formula & symmetry & case & functional & remark & result \\
\hline
indium monoantimonide-I(110) surface & - & 13.8 Å thin film & optB88-vdW & doubtful: it includes the strain energy of another functional's geometry & E$_{surf}$ 0.49 J m⁻² \\
BiIr2NbS8 & Pmn21 & sheet, 1 layer & PBE+D3(BJ) & doubtful & IP 5.79 eV \\
Si & C2/m & (001) surface, 4.7 Å film, hydrogen-capped & HSE06@PBE & - & E$_{vac}$ − E$_{CBM}$ 3.08 eV \\
MoPt$_{2}$ & - & (001)-oriented film, approximately 12 Å thick, with Ni on the outermost Pt sites & PBE & - & density of states N(E) averaged over approximately E$_{F}$ ± 0.2 eV 1.036 states/eV per atom \\
TiPdSi2 & P21/m & (010) surface, 5.3 Å film & WC & - & density of states N(E) averaged over approximately E$_{F}$ ± 0.2 eV 0.673 states/eV per atom \\
TaSn$_{2}$S$_{3}$Se$_{3}$ & - & V$_\text{Se}^{×}$ (site 1 of 3) in a sheet, 27 atoms per supercell, pure elements as reference & PET-OMat-S (machine-learned potential) & - & formation energy E$_{f}$ 1.02 eV \\
Mo$_{3}$S$_{4}$Se$_{2}$ & - & S$_\text{Se}^{×}$ (site 2 of 2) in a sheet, simulation box of 27 atoms & PBEsol & doubtful & E$_{vac}$ − E$_{CBM}$ 4.02 eV \\
CoCuGa$_{3}$ & P3m1, no. 156 & Zn$_\text{Co}$, on 1 of 6 sublattice sites & PBE & - & substitution energy 1.20 eV \\